First-principles data

Task: estimate the HSE06 on r2SCAN geometries result for an O atom (bonded to 3 In; to 4 In without the defect; 3.53 Å from the defect) at interstitial H (charge -1; as a hydroxyl; nearest metals Zn at 2.4 Å, Zn at 2.4 Å, Ga at 2.6 Å, In at 2.9 Å and In at 3.5 Å) in low-density amorphous InGaZnO$_4$ (5.24 g/cm³) (remark: such values missed their lab check; a learned potential made the glass; it may ionize in a larger cell; metals trap two of the electrons, and in HSE06 such forms are almost never as stable as charge +1).
Answer: ¹⁷O NMR quadrupolar coupling parameter C_Q 2.04 MHz